DFT results

Compound; Case; Theory; Remark; Adsorbate-induced work-function shift, Δφ [eV]; Size of the Hirshfeld-partitioned spin moment on the adsorbed species [Bohr magnetons]
NO on an otherwise clean Ti(0001) surface; adsorbed as the whole molecule, 0.84 per square nanometre; r2SCAN+rVV10; "the slab's magnetism is unchecked; the slab's magnetism is probably much exaggerated; at best metastable, as a reacted form is lower in r2SCAN+rVV10"; 0.10; 0.03